Computed values

Q: What does PBEsol give for a 2D form of CuSnO2 (remark: doubtful)?
A: The density of states within about 0.2 eV of the Fermi energy is 0.255 states/eV per atom.

Task: estimate the PBEsol result for NbZr2TiSi4 [Pmmm, #47] (ε_biax = -1.2% in the (001) plane).
Answer: density of states within about 0.2 eV of the Fermi energy 0.482 states/eV per atom, strain-induced change in total energy 2.531 meV atom⁻¹ and mean in-plane stress σ∥ (positive = tensile) -2.041 GPa